First-principles data

formula; symmetry; functional; crystallographic density D_x [g/cc]; signed distance to the hull of all other phases (positive above) [meV per atom]; crystal binding energy relative to isolated atoms [eV/atom]
AgCuHgI4; I-4, tetragonal; r2SCAN+rVV10; 6.11; 4; 2.25